DFT results

[PBEsol ΔSCF on r²SCAN+rVV10 geometries] β-Si3N4(0001) (6.0 NH2/nm², 6.0 NH/nm²), surface N atom (bonded to H and Si, and to Hf of the adsorbate; accepting an H bond from N; 0.1 Å above the adsorbate-free surface's top heavy atom) beside the adsorbed product of the step N-H* + HfCp(NMe2)3 → N-Hf(NMe2)3* + CpH, surface coverage 0.67 nm⁻² (remark: its lab check passed, but had no case like this; the product may have lower forms): binding energy Eb of the nitrogen 1s level with respect to the vacuum level of the surface without adsorbates (calibrated to one measured line) = 400.39 eV, N 1s binding energy shift relative to the substrate peak = -0.16 eV
[r²SCAN ΔSCF on r²SCAN+rVV10 geometries] silylated SiO2 (α-cristobalite, (101) face) with 2.4 –OSi(CH₃)₃ and 2.4 residual OH per nm², N atom (in N2O; bonded to N and O) of reacted N2O (turned into CH3N2O (with CH3 from the slab, on Si)), surface coverage 0.61 nm⁻² (remark: its lab check passed, but had no case like this; one of several forms of this termination; other products may be lower): binding energy Eb of the nitrogen 1s level with respect to the vacuum level of the surface without adsorbates (calibrated to one measured line) = 406.82 eV